DFT results

- Pca2_1 Hf0.5Zr0.5O2 (011) slab in vacuum (4 cation layers), c-axis polarization, alternating hafnium and zirconium planes, uncovered surfaces: r2SCAN+rVV10 (remark: not checked against measurements; it may have no barrier to the lower form; only metastable) electron potential energy in vacuum outside the positive polar surface minus that outside the negative one -0.50 eV
- a free-standing (111) film of 5 cation layers cut from polar orthorhombic (Pca21) HfO2, polar axis c, with 1 × (O replaced by N on the positive face and H⁺ added on the negative face) per 45 Å² cell: LDA on r2SCAN+rVV10 geometries (remark: not checked against measurements; sensitive to the arrangement of H) electron potential energy in vacuum outside the positive polar surface minus that outside the negative one 0.38 eV